According to HSE, the (100) surface of IrB (Cmcm) (8.1 Å film) has a work function of 5.00 eV. At the HISS level, V_Te (q = 0) (site 1 of 4) in Th7Te12 (P-6) (cell size N_atoms = 38) shows a density of states within about 0.4 eV of the Fermi level of 0.224 states/eV per atom. At the GGA-PBEsol level, a (1 1 0)-oriented surface of antifluorite Li2S (t_film = 4.0 Å) shows a surface energy of 0.54 J/m2. When undoped BaSnO3 (perovskite, Pm-3m) is measured, the band gap is 3.1 eV. According to HSE, Na_Sn in cubic perovskite BaSnO3 (1 in every 8 substituted) has a calculated widest gap near the Fermi level of 3.026 eV, a calculated gap between filled and empty levels of 0.065 eV, a net spin moment of the cell of 3 μB and a largest spin moment on one atom of 0.294 μB. According to HSE, the (110) surface of NiSnSb (Pmn21) (8.7 Å film) has a density of states within about 0.2 eV of the Fermi level of 0.316 states/eV per atom. At the HSE level, Pb substituting for Sn (site 5 of 7) in Ni6Sn7Bi (Pm) (1 in 14) shows a density of states within about 0.4 eV of the Fermi level of 0.317 states/eV per atom. At the rVV10 level, a 2D sheet of HfTe (P4/nmm) (2-layer slab) shows a density of states within about 0.2 eV of the Fermi level of 0.776 states/eV per atom. At the GGA-PBEsol level, the (100) surface of Zr5FePt2 (Pbam) (3.6 Å film) shows a work function of 3.18 eV.